Simulation summary

## Si2N2O, recoiling O atom, sinoite structure, axes c < b < a, bonded to 2 Si, 200-atom cell at 0 K, kicked about 3° off the line of one of its bonds, towards that neighbour, 3° from pointing at a bonded neighbour, 84° from the c axis, on a line that passes 0.1 Å from the Si atom 1.6 Å ahead, one trajectory after a recoil of 51.4 eV
HSE06 on r2SCAN geometries results
remark: not checked against measurements
stored energy of the relaxed damage: 21.34 eV